{"compound": "Li2CeN2 (lithium cerium nitride)", "space_group": "P-3m1", "method": "r2SCAN meta-GGA", "calculated Kane energy of the transition across the least direct gap [eV]": 0.14, "calculated height of the onset of absorption above the band gap [eV]": 0.32}
{"compound": "indium monofluoride", "space_group": "Pbcm", "method": "r2SCAN meta-GGA", "calculated Kane energy of the transition across the least direct gap [eV]": 0.10}
{"compound": "β-potassium ditelluride", "method": "r2SCAN+rVV10", "calculated Kane energy of the transition across the least direct gap [eV]": 0.89}
{"compound": "Rb3Au3Sb2 (rubidium gold antimonide)", "space_group": "R-3m", "method": "r2SCAN+rVV10", "calculated Kane energy of the transition across the least direct gap [eV]": 0.38, "calculated height of the onset of absorption above the band gap [eV]": 0.33}
{"compound": "cesium metaarsenite", "space_group": "Cc", "system": "gap: HSE06, wavelength: 589, thickness: 500", "method": "r2SCAN+rVV10", "calculated Kane energy of the transition across the least direct gap [eV]": 1.43}
{"compound": "Ba3Ga2Se6", "space_group": "C2/c", "method": "r2SCAN+rVV10", "calculated Kane energy of the transition across the least direct gap [eV]": 0.00}
{"compound": "cubic cesium potassium antimonide", "method": "r2SCAN meta-GGA", "calculated Kane energy of the transition across the least direct gap [eV]": 7.06}
{"compound": "indium oxyfluoride", "space_group": "Fddd", "method": "r2SCAN+rVV10", "calculated Kane energy of the transition across the least direct gap [eV]": 0.86}
{"compound": "Hg2Ge2O5", "space_group": "C2", "method": "r2SCAN meta-GGA", "calculated Kane energy of the transition across the least direct gap [eV]": 2.98}
{"compound": "rutile tin dioxide", "space_group": "P42/mnm", "system": "gap: HSE06, wavelength: 589, thickness: 500", "method": "r2SCAN meta-GGA", "calculated Kane energy of the transition across the least direct gap [eV]": 0.00}
{"compound": "LiMo2Te4F", "space_group": "P63/mmc", "method": "r2SCAN+rVV10", "calculated Kane energy of the transition across the least direct gap [eV]": 1.47}
{"compound": "silicon dichloride", "space_group": "Pnma", "method": "r2SCAN meta-GGA", "calculated Kane energy of the transition across the least direct gap [eV]": 2.28}
{"compound": "cadmium cyanamide", "space_group": "R-3m", "system": "gap: HSE06, wavelength: 589, thickness: 500", "method": "r2SCAN meta-GGA", "calculated Kane energy of the transition across the least direct gap [eV]": 0.00}
{"compound": "Ba3NbSb3O", "space_group": "Pnma", "method": "r2SCAN+rVV10", "calculated Kane energy of the transition across the least direct gap [eV]": 0.43}
{"compound": "antifluorite potassium selenide", "space_group": "Fm-3m", "method": "r2SCAN meta-GGA", "calculated Kane energy of the transition across the least direct gap [eV]": 4.82}
{"compound": "InZrCl4F", "space_group": "C2/m", "system": "gap: G0W0, wavelength: 230, thickness: 500", "method": "r2SCAN meta-GGA", "calculated Kane energy of the transition across the least direct gap [eV]": 0.05}